{"compound": "Na6SeO6", "space_group": "R-3", "method": "DFT-r2SCAN", "EFG Vzz (Na) [×10²¹ V/m²]": -2.60, "ηQ(Na)": 0.51, "magnitude of CQ(Na) [MHz]": 6.53, "frequency of the uppermost Na NQR line [MHz]": 3.40, "EFG Vzz (Se) [×10²¹ V/m²]": 0.21, "ηQ(Se)": 0.00}
{"compound": "CeReH9", "space_group": "P63/mmc", "method": "DFT-r2SCAN", "CIE L*": 41, "CIE a*": 1, "b*": -2, "CIELAB chroma": 3}
{"compound": "Pt9In2Sn", "space_group": "P4/mmm", "method": "DFT-r2SCAN", "imaginary part of the dielectric constant due to interband transitions at 3 eV": 15, "imaginary part of the dielectric constant due to interband transitions at 5 eV": 6.9}
{"compound": "Cs2LiPdF6", "space_group": "C2/m", "method": "DFT-r2SCAN", "volume magnetization μ0M [T]": 0.066}
{"compound": "TiBrCl", "space_group": "Pmn21", "method": "DFT-HSE06", "calculated lowest direct bandgap [eV]": 2.73}
{"compound": "Ti2PtAl3", "space_group": "Cmmm", "method": "DFT-r2SCAN", "C11 [GPa]": 199, "C12 [GPa]": 107, "C13 [GPa]": 120, "C22 [GPa]": 243, "C23 [GPa]": 85.6, "C33 [GPa]": 230}
{"compound": "Mg3PdAl3Si2", "space_group": "P-62m", "method": "DFT-r2SCAN", "C11 [GPa]": 158, "C12 [GPa]": 56.2, "C13 [GPa]": 58.3, "C33 [GPa]": 143, "C44 [GPa]": 49.4}
{"compound": "Ca2MgFeO6", "space_group": "C2/m", "method": "DFT-HSE06", "calculated electronic band gap [eV]": 0.0}
{"compound": "Ba2BiIrO6", "space_group": "Fm-3m", "method": "DFT-HSE06", "calculated electronic band gap [eV]": 1.1}
{"compound": "La4Ni3Sb8", "space_group": "P-4m2", "method": "r2SCAN+rVV10", "plasma frequency ωp [eV]": 3.36, "RMS Fermi velocity [×10⁵ m/s]": 4.19, "bulk resistivity × electron mean free path [×10⁻¹⁶ Ω m²]": 20.6, "smallest intraband plasma frequency [eV]": 0.84, "ωp,max [eV]": 4.07, "product of resistivity and electron mean free path along the most favourable axis [×10⁻¹⁶ Ω m²]": 14.1}
{"compound": "KGePo3", "space_group": "P-1", "method": "r2SCAN+rVV10", "E_form [eV/atom]": -0.3}
{"compound": "Mg2CuZn3", "space_group": "R-3m", "method": "DFT-r2SCAN", "free-carrier plasma energy without interband screening [eV]": 6.51, "unscreened plasma energy (minimum over polarisation directions) [eV]": 6.41, "position of the lowest plasmon resonance [eV]": 12.21, "quasi-static Q_LSPR (−ε1/ε2) at 633 nm": 0.68, "total solar absorptance of an opaque surface [%]": 26, "luminous transmittance of a 10 nm thick film [%]": 14}
{"compound": "Sr4Ni", "space_group": "Pm-3m", "method": "DFT-r2SCAN", "imaginary part of the dielectric constant due to interband transitions at 3 eV": 3.9, "imaginary part of the dielectric constant due to interband transitions at 5 eV": 1.3}
{"compound": "Cs6PbBr8", "space_group": "R-3", "method": "r2SCAN+rVV10", "average Bader volume of Cs [Å3]": 38.5, "average Bader volume of Pb [Å3]": 25.2, "average Bader volume of Br [Å3]": 43.4}
{"compound": "Zr2Si2TeSe", "space_group": "P4mm", "method": "DFT-r2SCAN", "total DOS at the Fermi energy calculated with SOC [per eV per atom]": 0.15}
{"compound": "DyAuSn", "space_group": "P63mc", "method": "DFT-r2SCAN", "N(EF) [per eV per atom]": 0.12}